Calculated properties

Q: What does r2SCAN give for La3CuAl3Ge2 (P-62m)?
A: The field gradient Vzz (La) is 6.54 ×10²¹ V/m², the field gradient's asymmetry (La) is 0.06, the quadrupole coupling size (La) is 32.6 MHz, the highest NQR line (La) is 6.97 MHz, the field gradient Vzz (Cu) is -0.78 ×10²¹ V/m² and the field gradient's asymmetry (Cu) is 0.00.

Q: What does r2SCAN give for Mg2Ag4In3 (R-3m)?
A: The field gradient Vzz (Mg) is 1.15 ×10²¹ V/m², the field gradient's asymmetry (Mg) is 0.00, the quadrupole coupling size (Mg) is 5.52 MHz and the highest NQR line (Mg) is 1.65 MHz.

Task: estimate the r2SCAN result for HfZrMnCo (P4mm).
Answer: field gradient Vzz (Co) -1.09 ×10²¹ V/m², field gradient's asymmetry (Co) 0.00, quadrupole coupling size (Co) 11.1 MHz and highest NQR line (Co) 2.37 MHz

Task: estimate the r2SCAN result for Rb2Cd2(SO4)3 (P213).
Answer: field gradient Vzz (S) -0.42 ×10²¹ V/m², field gradient's asymmetry (S) 0.69, quadrupole coupling size (S) 0.713 MHz and highest NQR line (S) 0.384 MHz

Q: What does r2SCAN+rVV10 give for PbAs4Te7 (P-3m1)?
A: The field gradient Vzz (Pb) is -2.20 ×10²¹ V/m² and the field gradient's asymmetry (Pb) is 0.00.

Task: estimate the r2SCAN result for VIrPtZn (P4mm).
Answer: field gradient Vzz (V) 0.81 ×10²¹ V/m², field gradient's asymmetry (V) 0.00, quadrupole coupling size (V) 1.02 MHz, highest NQR line (V) 0.218 MHz, field gradient Vzz (Zn) -0.72 ×10²¹ V/m² and field gradient's asymmetry (Zn) 0.00

Task: estimate the r2SCAN+rVV10 result for Rb2NaZnBi2 (Ibam).
Answer: field gradient Vzz (Bi) -22.2 ×10²¹ V/m², field gradient's asymmetry (Bi) 0.53, quadrupole coupling size (Bi) 227 MHz and highest NQR line (Bi) 36.9 MHz

Q: What does r2SCAN+rVV10 give for K2FeGeTe4 (I-42m)?
A: The field gradient Vzz (Ge) is -0.57 ×10²¹ V/m², the field gradient's asymmetry (Ge) is 0.85, the quadrupole coupling size (Ge) is 2.68 MHz, the highest NQR line (Ge) is 0.420 MHz, the field gradient Vzz (Te) is 52.7 ×10²¹ V/m² and the field gradient's asymmetry (Te) is 0.21.

Task: estimate the r2SCAN result for Mg14AgGa (Amm2).
Answer: field gradient Vzz (Ag) -1.09 ×10²¹ V/m², field gradient's asymmetry (Ag) 0.81, field gradient Vzz (Ga) 3.20 ×10²¹ V/m², field gradient's asymmetry (Ga) 0.51, quadrupole coupling size (Ga) 13.2 MHz and highest NQR line (Ga) 6.91 MHz

Task: estimate the r2SCAN result for Zr3As (P4_2/n).
Answer: field gradient Vzz (As) 2.28 ×10²¹ V/m², field gradient's asymmetry (As) 0.67, quadrupole coupling size (As) 17.2 MHz and highest NQR line (As) 9.20 MHz

Q: What does r2SCAN+U give for Ba2Cu3O4F2 (I4/mmm)?
A: The field gradient Vzz (Ba) is 4.64 ×10²¹ V/m², the field gradient's asymmetry (Ba) is 0.00, the quadrupole coupling size (Ba) is 26.5 MHz, the highest NQR line (Ba) is 13.2 MHz, the field gradient Vzz (O) is 6.71 ×10²¹ V/m² and the field gradient's asymmetry (O) is 0.86.

Q: What does r2SCAN give for KPaN2 (R-3m)?
A: The field gradient Vzz (K) is -4.26 ×10²¹ V/m², the field gradient's asymmetry (K) is 0.00, the quadrupole coupling size (K) is 6.21 MHz, the highest NQR line (K) is 3.10 MHz, the field gradient Vzz (Pa) is 84.1 ×10²¹ V/m² and the field gradient's asymmetry (Pa) is 0.00.

Q: What does r2SCAN give for Y2CoPd (P4/mmm)?
A: The field gradient Vzz (Pd) is -4.25 ×10²¹ V/m², the field gradient's asymmetry (Pd) is 0.00, the quadrupole coupling size (Pd) is 67.9 MHz and the highest NQR line (Pd) is 20.4 MHz.

Q: What does r2SCAN+U+rVV10 give for Mn(NH2SO3)2·4H2O (P21/c)?
A: The field gradient Vzz (N) is -7.95 ×10²¹ V/m², the field gradient's asymmetry (N) is 0.46, the quadrupole coupling size (N) is 3.93 MHz, the highest NQR line (N) is 3.40 MHz, the field gradient Vzz (Mn) is -2.40 ×10²¹ V/m² and the field gradient's asymmetry (Mn) is 1.

Q: What does r2SCAN give for MgIrZnSi (P-3m1)?
A: The field gradient Vzz (Mg) is -0.03 ×10²¹ V/m², the field gradient Vzz (Zn) is -3.27 ×10²¹ V/m², the field gradient's asymmetry (Zn) is 0.00, the quadrupole coupling size (Zn) is 9.63 MHz, the highest NQR line (Zn) is 2.89 MHz and the field gradient Vzz (Si) is 7.64 ×10²¹ V/m².

Task: estimate the r2SCAN result for La3Ge2Cl (Immm).
Answer: field gradient Vzz (Ge) 1.63 ×10²¹ V/m², field gradient's asymmetry (Ge) 0.09, quadrupole coupling size (Ge) 7.72 MHz, highest NQR line (Ge) 1.29 MHz, field gradient Vzz (Cl) 0.75 ×10²¹ V/m² and field gradient's asymmetry (Cl) 0.33

Q: What does r2SCAN+rVV10 give for BaNi (R-3m)?
A: The field gradient Vzz (Ba) is -9.58 ×10²¹ V/m², the field gradient's asymmetry (Ba) is 0.00, the quadrupole coupling size (Ba) is 54.7 MHz, the highest NQR line (Ba) is 27.3 MHz, the field gradient Vzz (Ni) is -0.23 ×10²¹ V/m² and the field gradient's asymmetry (Ni) is 0.00.

Q: What does r2SCAN give for La2PdO5 (I4/m)?
A: The field gradient Vzz (La) is -5.52 ×10²¹ V/m², the field gradient's asymmetry (La) is 0.78, the quadrupole coupling size (La) is 27.5 MHz and the highest NQR line (La) is 5.51 MHz.

Task: estimate the r2SCAN result for SrSnTeO6 (P-31c).
Answer: field gradient Vzz (Te) 2.70 ×10²¹ V/m², field gradient's asymmetry (Te) 0.00, field gradient Vzz (O) 10.2 ×10²¹ V/m², field gradient's asymmetry (O) 0.75, quadrupole coupling size (O) 6.33 MHz and highest NQR line (O) 1.75 MHz

Task: estimate the r2SCAN result for MnRh6Pd (P4/mmm).
Answer: field gradient Vzz (Mn) -0.27 ×10²¹ V/m², field gradient's asymmetry (Mn) 0.00, quadrupole coupling size (Mn) 2.16 MHz, highest NQR line (Mn) 0.648 MHz, field gradient Vzz (Pd) -2.05 ×10²¹ V/m² and field gradient's asymmetry (Pd) 0.00

Task: estimate the r2SCAN result for HfAgIn2 (P4/mmm).
Answer: field gradient Vzz (In) 15.7 ×10²¹ V/m², field gradient's asymmetry (In) 0.31, quadrupole coupling size (In) 293 MHz and highest NQR line (In) 48.5 MHz

Q: What does r2SCAN give for Y2HfRh2 (P4/mbm)?
A: The field gradient Vzz (Rh) is -8.13 ×10²¹ V/m² and the field gradient's asymmetry (Rh) is 0.59.

Task: estimate the r2SCAN result for lithium metaplumbate (C2/c).
Answer: field gradient Vzz (Pb) -9.56 ×10²¹ V/m² and field gradient's asymmetry (Pb) 0.11

Task: estimate the r2SCAN+rVV10 result for C (P6/mmm).
Answer: field gradient Vzz (C) 2.50 ×10²¹ V/m² and field gradient's asymmetry (C) 0.00

Q: What does r2SCAN give for Ca2Co3Ir2B4 (Fmmm)?
A: The field gradient Vzz (Ca) is -3.25 ×10²¹ V/m², the field gradient's asymmetry (Ca) is 0.62, the quadrupole coupling size (Ca) is 3.20 MHz, the highest NQR line (Ca) is 0.659 MHz, the field gradient Vzz (B) is 0.73 ×10²¹ V/m² and the field gradient's asymmetry (B) is 0.49.

Q: What does r2SCAN+rVV10 give for SrSc2Se4 (Pnma)?
A: The field gradient Vzz (Sr) is 0.79 ×10²¹ V/m², the field gradient's asymmetry (Sr) is 0.45, the quadrupole coupling size (Sr) is 5.79 MHz and the highest NQR line (Sr) is 0.950 MHz.

Q: What does r2SCAN+rVV10 give for CaPb2SnCl8 (P2/m)?
A: The field gradient Vzz (Ca) is 1.00 ×10²¹ V/m², the field gradient's asymmetry (Ca) is 0.61, the quadrupole coupling size (Ca) is 0.990 MHz, the highest NQR line (Ca) is 0.204 MHz, the field gradient Vzz (Pb) is 4.94 ×10²¹ V/m² and the field gradient's asymmetry (Pb) is 0.99.

Q: What does r2SCAN give for Cr3GaCN (P-3m1)?
A: The field gradient Vzz (N) is 0.23 ×10²¹ V/m², the field gradient's asymmetry (N) is 0.84, the quadrupole coupling size (N) is 0.112 MHz and the highest NQR line (N) is 0.107 MHz.

Q: What does r2SCAN+U give for NaAg2CuCl6 (P1)?
A: The field gradient Vzz (Na) is -0.47 ×10²¹ V/m², the field gradient's asymmetry (Na) is 0.38, the quadrupole coupling size (Na) is 1.18 MHz, the highest NQR line (Na) is 0.605 MHz, the field gradient Vzz (Cu) is -13.7 ×10²¹ V/m² and the field gradient's asymmetry (Cu) is 0.02.

Q: What does r2SCAN give for ScNi2RuB (P4/mmm)?
A: The field gradient Vzz (Sc) is 2.27 ×10²¹ V/m², the field gradient's asymmetry (Sc) is 0.00, the quadrupole coupling size (Sc) is 12.1 MHz, the highest NQR line (Sc) is 2.59 MHz, the field gradient Vzz (Ni) is 1.26 ×10²¹ V/m² and the field gradient's asymmetry (Ni) is 0.97.

Task: estimate the r2SCAN result for Cs2AuBrF8 (Immm).
Answer: field gradient Vzz (Cs) -4.63 ×10²¹ V/m², field gradient's asymmetry (Cs) 0.28, quadrupole coupling size (Cs) 0.384 MHz, highest NQR line (Cs) 0.082 MHz, field gradient Vzz (Br) -158 ×10²¹ V/m² and field gradient's asymmetry (Br) 0.01

Q: What does r2SCAN+rVV10 give for Hg2Tl6Se2S (C2/m)?
A: The field gradient Vzz (Se) is -7.42 ×10²¹ V/m², the field gradient's asymmetry (Se) is 0.64, the field gradient Vzz (S) is 3.95 ×10²¹ V/m², the field gradient's asymmetry (S) is 0.70, the quadrupole coupling size (S) is 6.63 MHz and the highest NQR line (S) is 3.58 MHz.